Mg7Sb [P-6m2]
functional: OFR2
average volume per atom: 22.0 Å3/atom

CoW2 [I4/mcm]
functional: MACE-MPA-0 (machine-learned potential)
average volume per atom: 14.0 Å3/atom